Simulation summary

Task: estimate the r2SCAN result for Ho3Ag4Sn4 (Immm).
Answer: lightness (L*) 75, CIELAB red-green coordinate a* 1, CIELAB b* -2 and C* (CIELAB color) 2

Task: estimate the r2SCAN result for Zr$_2$VRh$_5$ (Pbam, orthorhombic).
Answer: intraband plasma frequency 2.95 eV, RMS Fermi velocity 3.09 ×10⁵ m/s, figure of merit ρ$_{0λ}$ 19.4 ×10⁻¹⁶ Ω m², smallest principal plasma frequency 2.71 eV, plasma frequency along the direction where it is highest 3.14 eV and ρ × λ (best axis) 17.4 ×10⁻¹⁶ Ω m²

Q: What does r2SCAN give for Pd$_2$PtZn (P4/mmm, tetragonal)?
A: The 450 nm reflectance is 61 %, the 550 nm reflectance is 64 %, the 633 nm reflectance is 65 % and the 650 nm reflectance is 65 %.

Q: What does r²SCAN+U give for LiTi8O16 (P1)?
A: The volume per atom is 10.5 Å³/atom.

Q: What does r²SCAN+rVV10 give for C$_{15}$H$_{18}$N$_2$O$_2$S (P$\bar{1}$, triclinic)?
A: The energy above the hull (EAH) is 153 meV/atom, the cohesive energy of the solid is 4.81 eV/atom and the crystal density is 1.36 g/cm^3.

Task: estimate the r2SCAN result for Ca3P2F (C2/c).
Answer: V$_{zz}$(F) 2.27 ×10²¹ V/m² and F-site field-gradient asymmetry parameter 0.72

Task: estimate the r2SCAN result for Co$_2$NbGa (Fm$\bar{3}$m, cubic).
Answer: imaginary part of the interband dielectric function at 0.5 eV 12, imaginary part of the interband dielectric function at 0.75 eV 13, imaginary part of the interband dielectric function at 1 eV 12, imaginary part of the interband dielectric function at 1.25 eV 12, imaginary part of the interband dielectric function at 1.5 eV 9.9 and imaginary part of the interband dielectric function at 2 eV 18

Q: What does r²SCAN+rVV10 give for KZnAuTe$_2$ (Cmme, orthorhombic)?
A: The volume per atom is 31.4 Å³/atom.

Task: estimate the r²SCAN+rVV10 result for Ba2Ag3InBi4 (P-4m2).
Answer: V$_{zz}$(Ba) 1.34 ×10²¹ V/m², Ba-site field-gradient asymmetry parameter 0.20, modulus of the barium nuclear quadrupole coupling e²Qq/h 7.65 MHz, highest-frequency Ba NQR line 3.85 MHz, V$_{zz}$(In) -8.85 ×10²¹ V/m² and In-site field-gradient asymmetry parameter 0.00

Task: estimate the r2SCAN result for BiB$_3$S$_6$ (P1, triclinic).
Answer: CB effective mass m$_e$* at 30° from the a* direction 0.40 m0, effective mass m$_n$* for electrons 25° away from [1$\bar{1}$$\bar{1}$] 1.4 m0 and effective mass m$_n$* for electrons 8° away from [11$\bar{1}$] 3.4 m0

Q: What does r2SCAN give for TaNb5Rh2 (P-4m2)?
A: The lightness (L*) is 85, the CIELAB red-green coordinate a* is -2, the CIELAB b* is 0.00 and the C* (CIELAB color) is 2.

Q: What does r2SCAN give for YScAgIn (F$\bar{4}$3m, cubic)?
A: The DOS at the Fermi level is 0.62 per eV per atom.

Q: What does r²SCAN+rVV10 give for CdC$_{12}$N$_2$H$_{10}$Br$_2$ (P$\bar{1}$, triclinic)?
A: The Pugh ratio (K/G) is 2.35, the compressional wave velocity is 3.70 km s⁻¹, the transverse wave speed c$_T$ is 1.93 km s⁻¹, the v$_m$ is 2.15 km s⁻¹, the T$_D$ is 286 K and the minimum lattice thermal conductivity is 0.83 W/(m·K).

Q: What does r2SCAN give for NbNi$_3$Si$_2$ (C2/m, monoclinic)?
A: The intraband plasma frequency is 1.90 eV, the RMS Fermi velocity is 1.57 ×10⁵ m/s, the figure of merit ρ$_{0λ}$ is 23.5 ×10⁻¹⁶ Ω m², the smallest principal plasma frequency is 1.62 eV, the plasma frequency along the direction where it is highest is 2.08 eV and the ρ × λ (best axis) is 19.4 ×10⁻¹⁶ Ω m².

Task: estimate the r2SCAN result for double perovskite Ba$_2$TmSbO$_6$.
Answer: electron DOS effective mass 0.40 m0, effective conduction band density of states (300 K) 6.2e+18 cm⁻³, energy separation to the next conduction band 0.77 eV, effective mass of a hole (m*$_h$) 2.2 m0, hole DOS effective mass 7.1 m0 and N$_V$ (300 K) 4.7e+20 cm⁻³

Task: estimate the r2SCAN result for Sr2Mg2Au (C2/c).
Answer: modulus of elasticity in shear 10.8 GPa, modulus of elasticity 28.7 GPa, Poisson coefficient 0.34, crystal density 4.54 g/cm^3, bulk modulus 27.9 GPa and universal anisotropy index A^U 2.3